V3O5F (space group P-1, no. 2) by r2SCAN+U -> electric field gradient (EFG) V_zz at fluorine nuclei -7.95 ×10²¹ V/m², electric field gradient asymmetry η at the fluorine nucleus 0.57
CaNa3Rb3Br8 (space group R-3m, no. 166) by r2SCAN+rVV10 shifted to the HSE06 gap -> RI at 589 nm (polarization ⊥ c) 1.67, c-axis refractive index at 589 nm 1.68
Au5Li3 (space group Cmmm, no. 65) by r2SCAN meta-GGA -> first-neighbor distance r(Li–Au) 2.62 angstrom, closest Au–Au contact distance 2.75 angstrom
CdKAsCl6 (space group P312, no. 149) by r2SCAN+rVV10 -> basal-plane hole effective mass 17 m0, m_h* along c 4.6 m0
AuRb3Se2 (space group R-3c, no. 167) by r2SCAN+rVV10 -> electric field gradient (EFG) V_zz at rubidium nuclei 3.15 ×10²¹ V/m², electric field gradient asymmetry η at the rubidium nucleus 0.56, abs(C_Q) for Rb 10.2 MHz, highest nuclear quadrupole resonance frequency of rubidium 5.34 MHz, electric field gradient (EFG) V_zz at selenium nuclei 23.2 ×10²¹ V/m², electric field gradient asymmetry η at the selenium nucleus 0.00
Ga2Mg5Sr (space group Immm, no. 71) by r2SCAN meta-GGA -> PDOS(E_F) of strontium 4d orbitals per eV per atom of Sr 0.55, PDOS(E_F) of gallium 4s orbitals per eV per atom of Ga 0.030, PDOS(E_F) of gallium 4p orbitals per eV per atom of Ga 0.65
Sn2PdNiZr2 (space group Pm, no. 6) by r2SCAN meta-GGA -> m_e* 0.66 m0
CrAlGaF6 (space group C2, no. 5) by r2SCAN+U shifted to the HSE06 gap -> RI (long-wavelength limit) 1.50, electronic part of the relative permittivity (ε_el) 2.26, optical constant n at 589 nm 1.52, long-wavelength Δn 0.009, refractive-index anisotropy at 589 nm 0.010, Abbe's number 45
ZrTi2CuN (space group P4/mmm) by r2SCAN meta-GGA -> abs(C_Q) for Ti 57.1 MHz, highest nuclear quadrupole resonance frequency of titanium 12.2 MHz, electric field gradient (EFG) V_zz at copper nuclei 0.92 ×10²¹ V/m², electric field gradient asymmetry η at the copper nucleus 0.00, abs(C_Q) for Cu 4.87 MHz, highest nuclear quadrupole resonance frequency of copper 2.44 MHz
Cu3NiSc2 (space group R-3m, no. 166) by r2SCAN meta-GGA -> reflectance at a wavelength of 450 nm 53 %, reflectance at a wavelength of 550 nm 56 %, reflectance at a wavelength of 633 nm 57 %, reflectance at a wavelength of 650 nm 58 %
W7Ta (space group R-3m, no. 166) by r2SCAN meta-GGA (remark: metallic, and in good metals electrons carry most of the heat) -> Pugh's ductility index (B/G) 2.11, longitudinal sound velocity v_L 5.14 km s⁻¹, shear sound velocity 2.77 km s⁻¹, v_m 3.09 km s⁻¹, Θ_D 365 K, κ_min 0.93 W/(m K)
Ti(SO4)2 (titanium disulfate) (space group R3, no. 146) by r2SCAN meta-GGA -> G 25.7 GPa, Young's modulus E 65.3 GPa, Poisson's coefficient ν 0.27, density ρ 2.69 g/cm³, incompressibility K 46.5 GPa, universal anisotropy 0.94
Ni2SrGe (space group P63/mmc, no. 194) by r2SCAN meta-GGA -> wavelength of the dip in reflectivity 560 nm, minimum reflectance of the dip 42 %
PaSr2CsO5 (space group Immm, no. 71) by r2SCAN meta-GGA -> b-axis electron effective mass 7.6 m0, effective electron mass in the a direction 14 m0, electron mass parallel to the c-axis 25 m0
BaErCuS3 (space group Cmcm) by r2SCAN meta-GGA -> bulk elastic modulus 61 GPa
Ru4Bi3YO14 (space group R-3m, no. 166) by r2SCAN meta-GGA -> calculated energy band gap 0.00 eV
Zn3Ir2RhZr3 (space group P-62m, no. 189) by r2SCAN meta-GGA -> imaginary dielectric function ε_2 (interband only) at 3 eV 18, imaginary dielectric function ε_2 (interband only) at 5 eV 12
Heusler SnTiFe2 by r2SCAN meta-GGA -> wavelength of the dip in reflectivity 560 nm, minimum reflectance of the dip 43 %
Bi8Cu3La4 (space group P-4m2, no. 115) by r2SCAN+rVV10 -> Drude plasma energy ħΩ_p 4.21 eV, root-mean-square Fermi velocity 7.26 ×10⁵ m/s, ρ_0λ product 23.6 ×10⁻¹⁶ Ω m², plasma frequency along the direction where it is lowest 1.26 eV, largest principal plasma frequency 5.08 eV, ρλ along the most favorable axis 16.5 ×10⁻¹⁶ Ω m²
Hg2Na2CsF7 (space group I4/mmm, no. 139) by r2SCAN shifted to the HSE06 gap -> direct absorption edge (α = 1 μm⁻¹) 4.71 eV, calculated onset energy in excess of the band gap E_g 1.93 eV, direct absorption edge (α = 10 μm⁻¹) 5.13 eV, direct absorption coefficient at 589 nm 0.00 per μm, ideal solar cell efficiency for a 0.5 μm thick absorber with direct absorption only 0.0 %
Zn15Ru2La2 (space group R-3m, no. 166) by r2SCAN meta-GGA -> volume-normalised absorption cross-section of a small spherical particle in water over 400–700 nm 16 μm²/μm³, volume-normalised absorption cross-section of a small spherical particle in water over 700–1350 nm 3.7 μm²/μm³
Sr(IO3)2 (strontium iodate) (space group P-1, no. 2) by r2SCAN meta-GGA -> single-crystal elastic constant C44 19.2 GPa, single-crystal elastic constant C55 24.1 GPa, single-crystal elastic constant C66 23.2 GPa, single-crystal elastic constant C14 -0.3 GPa, single-crystal elastic constant C15 -1.8 GPa, single-crystal elastic constant C16 -3.4 GPa
Pt7PdSi2 (space group I4/mmm, no. 139) by r2SCAN meta-GGA -> Pd 4d electron count per atom (filled states) 9.2, normalized first moment of the occupied Pd 4d projected density of states about E_F -2.57 eV, Pt 5d electron count per atom (filled states) 9.0, normalized first moment of the occupied Pt 5d projected density of states about E_F -3.60 eV, Si 3p electron count per atom (filled states) 2.7, normalized first moment of the occupied Si 3p projected density of states about E_F -5.65 eV
Am2ZnBaO5 (space group I4/mcm, no. 140) by r2SCAN meta-GGA -> net magnetization 1.33 μB/atom
BiNi4La2As3 (space group P-4m2, no. 115) by r2SCAN meta-GGA -> La 5d electron count per atom (filled states) 2.3, La 4f electron count per atom (filled states) 0.2, normalized first moment of the occupied La 4f projected density of states about E_F -1.85 eV, Ni 3d electron count per atom (filled states) 8.9, normalized first moment of the occupied Ni 3d projected density of states about E_F -1.86 eV, Bi 6s electron count per atom (filled states) 1.7
CdIn2Se4 (space group P-42m) by r2SCAN+rVV10 -> Se 4p-band center vs. VBM (occupied states) -1.92 eV
OsCl6 (space group P-31m, no. 162) by r2SCAN+rVV10 -> calculated band gap of the insulating spin channel 0.52 eV
SnNiMg6 (space group P42cm, no. 101) by r2SCAN meta-GGA -> worst-axis ρ_0λ 37.5 ×10⁻¹⁶ Ω m²
NbFeEuCaO6 (space group F-43m, no. 216) by r2SCAN+U -> average Bader volume of Ca 12.9 Å3, average Bader volume of Eu 17.1 Å3, average Bader volume of Fe 7.1 Å3, average Bader volume of Nb 8.5 Å3, average Bader volume of O 13.0 Å3
VAmO4 (space group Fddd, no. 70) by r2SCAN shifted to the HSE06 gap -> RI (long-wavelength limit) 2.07, electronic part of the relative permittivity (ε_el) 4.28, optical constant n at 589 nm 2.13, long-wavelength Δn 0.147, refractive-index anisotropy at 589 nm 0.158, Abbe's number 21
PuCa2Cs3Cl9 (space group P-3m1, no. 164) by r2SCAN+rVV10 -> m_e* (∥ ab) 2.6 m0, electron mass parallel to the c-axis 2.6 m0
CdCaSrBr6 (space group P-31c, no. 163) by r2SCAN+rVV10 shifted to the HSE06 gap -> RI at 589 nm (polarization ⊥ c) 1.86, c-axis refractive index at 589 nm 1.85